| compound | symmetry | theory | calculated minimum vertical gap between the valence and conduction bands [eV] | calculated band gap in the presence of spin-orbit coupling [eV] |
|---|---|---|---|---|
| calcium peroxide (CaO2) | Pna21 | HSE06 hybrid DFT | 5.85 | 5.82 |